Calculated properties

At the rev-vdW-DF2 level, the CoSi2(111) slab with one W atom substituted at the Co site 3.8 Å below its Si-terminated surface (tungsten relaxes away from the ideal site) shows a height of W above the clean surface's top atoms of -2.83 Å, a displacement of W from the lattice site of 0.95 Å, a distance from W to the nearest Si of 2.39 Å, a Bader charge of W of -0.14 e and a largest displacement of a host atom of 1.17 Å.
According to rev-vdW-DF2, a single W dopant replacing a host atom 4.6 Å under the Pt(111) surface (remark: run without spin, though it may be magnetic) has a height of W above the clean surface's top atoms of -4.56 Å, a displacement of W from the lattice site of 0.02 Å, a distance from W to the nearest Pt of 2.72 Å, a Bader charge of W of 1.37 e and a largest displacement of a host atom of 0.06 Å.